Calculated properties

[HISS] BaSrGa (space group No. 216): theoretical band gap = 0.00 eV
[GFN1-xTB (tight binding)] SnGe6C (space group No. 156): theoretical band gap = 0.00 eV
[vdW-DF3-opt1] ordered Cd0.8Zn0.2Se0.2Te0.8 (space group No. 119), -2.25% biaxial strain in the (001) plane, other dimensions held: theoretical band gap = 0.54 eV
[HSE06 hybrid DFT] RuAl7 (space group No. 123): theoretical band gap = 0.00 eV
[HSE06+D3(BJ)] C2ZnN2S2 (space group P21/c): theoretical band gap = 3.91 eV
[DFT (PBEsol)] ordered Sc0.25Ga0.25Al0.5N (space group No. 160), +2.25% biaxial strain in the (0001) plane: theoretical band gap = 2.53 eV
[HISS+SOC] AuAgSn (space group No. 44): theoretical band gap = 0.00 eV
[optB86b-vdW] NbCoNiAl (space group No. 216), at 4.5 GPa: theoretical band gap = 0.00 eV
[HSE06 hybrid DFT] Rb4H4TeSSe2 (space group No. 8): theoretical band gap = 3.62 eV
[DFT (PBEsol)] RhGe2 (space group Fm-3m), on the lattice of RhSn2: theoretical band gap = 0.00 eV
[rSCAN] GaBP2 (space group No. 115), +2.4% biaxial strain in the (110) plane: theoretical band gap = 0.42 eV
[HSE06 hybrid DFT] wurtzite CdS, at 6 GPa: theoretical band gap = 2.19 eV; vs measured: CdS (P63mc) at ambient pressure: band gap 2.4 eV (295 K)